First-principles data

When an O atom (bonded to 1 In, 1 Ga and 2 Zn; 3.41 Å from the defect) at interstitial H (charge +1; as a hydroxyl; nearest metals Zn at 2.4 Å, Ga at 2.5 Å, Zn at 2.7 Å, Zn at 3.3 Å and Zn at 3.3 Å) in reduced-density amorphous InGaZnO4 (ρ = 4.75 g cm⁻³) is calculated with HSE06 on r²SCAN geometries (remark: such values missed their lab check; a learned potential made the glass; includes a lasting rearrangement of the glass), the quadrupole coupling C_Q of ¹⁷O is -1.77 MHz.